DFT results

Calculations on TaWMo4 in P-3m1 with GAM yield a DOS near E_F (about ±0.2 eV) of 0.416 states/eV per atom. With PBEsol, we obtain for BIn4P2Sb3 in R3m a ΔE_f of 0.1 eV per atom. With LDA, we obtain for Cl4I2Rb2Se in I4/m a calculated band gap of 1.5 eV. With r²SCAN, we obtain for As8GeMg4Sn3 in P1 an effective mass of electrons of 0.10 mₑ. With PBEsol, we obtain for HfIr2La in P4/mmm a ΔE_f of -0.7 eV per atom. Calculations on Ge3In4O14Si in R-3m with r²SCAN (remark: without LO-TO splitting) yield a top zone-centre optical mode of 852 cm⁻¹. Calculations on In2S2Se in Immm with HSE06 yield a ΔE_f of -0.6 eV per atom. Calculations on BrI in Cmcm with DD-PBE0 yield a calculated band gap of 1.4 eV.